Computed values

LDA on r2SCAN+rVV10 geometries predicts that La in place of Hf paired with a vacancy of O at the 180° domain wall on (010) in polar orthorhombic (Pca21) Hf0.5Zr0.5O2 (with the tetragonal pattern reversed and the polar layers in register, which is locally Pbca, cations ordered in planes that alternate along c, charge +1, defect at (0, 0, 0) and (-0.25, -0.25, -0.25) of the non-polar parent's cell, 3-fold O site, one defect per 53 Å² of wall) (remark: not checked against measurements; uncorrected for its images' field, which can attract the wall) has an E$_b$ to the domain wall (positive if attractive) of -0.018 eV and an unsigned energy difference of the defect between the two domains of 1.313 eV.
r2SCAN+rVV10 gives the reaction HF(g) → F(surface) + 1/2 H2(g) on bare W(110) following fluorine adsorption, 28.3 × 10¹⁴ cm⁻² F added (A = 0.85 nm² per surface cell) (remark: this method missed its lab check; a rebuilt layer, which a real surface needn't reach) a mean differential reaction energy over the range from zero to this coverage of -0.94 eV.